First-principles data

Ca2RuO5 in Pna21 / r²SCAN / largest atom-resolved magnetic moment 0.91 Bohr magnetons / magnetisation μ0M 0.00 T / ferromagnetic stabilization energy relative to the lowest competing magnetic order -8 meV per magnetic atom
VBe2 in Fd-3m / r²SCAN (remark: the magnetic order is undecided) / largest atom-resolved magnetic moment 0.43 Bohr magnetons / magnetisation μ0M 0.00 T / Fermi-level spin polarization magnitude 0.00 % / ferromagnetic stabilization energy relative to the lowest competing magnetic order -2.5 meV per magnetic atom